Ge3STe2 (space group Cm), (010) surface, 4.0 Å film / DFT-PBEsol / CBM depth below vacuum 3.99 eV
Cd5S2SeTe2(11-20) surface (space group R3m), 6.5 Å slab / DFT-PBEsol / CBM depth below vacuum 4.03 eV
ilmenite NaSbO3 (space group R-3), (11-20) surface, 5.3 Å film / DFT-r2SCAN / CBM depth below vacuum 4.18 eV
thortveitite-type magnesium pyroarsenate(110) surface, 10.2 Å slab / DFT-PBEsol / CBM depth below vacuum 4.19 eV
SnZrS4 (space group P2/m), two-dimensional (2D) nanosheet, 1L / r²SCAN+rVV10 / CBM depth below vacuum 6.27 eV
wurtzite SiGe (space group P63mc), (11-20) surface, 7.8 Å film, hydrogen-capped / DFT-r2SCAN / CBM depth below vacuum 2.98 eV
indium oxide (In2O3) (space group C2/c), (001) surface plane, 10.6 Å slab / DFT-PBEsol / CBM depth below vacuum 4.97 eV; vs experiment: In2O3 (Ia-3): electron affinity 4.5 eV
rhombohedral bismuth selenide, two-dimensional (2D) nanosheet, thickness of 3 layers / PBE+D3(BJ) / CBM depth below vacuum 5.11 eV
Ca2SbBr(11-20) surface (space group P-6m2), 7.9 Å slab / PBE+D3(BJ) / CBM depth below vacuum 2.70 eV
ordered Hf0.5Ti0.5S2 (space group C2/c), two-dimensional (2D) nanosheet, thickness of 2 layers / r²SCAN+D3(BJ) / CBM depth below vacuum 5.62 eV
CdI2-type hafnium disulfide, two-dimensional (2D) nanosheet, thickness of 2 layers / optB86b-vdW / CBM depth below vacuum 5.27 eV
Pb3SnSe4, two-dimensional (2D) nanosheet / DFT-PBEsol (remark: doubtful) / CBM depth below vacuum 3.44 eV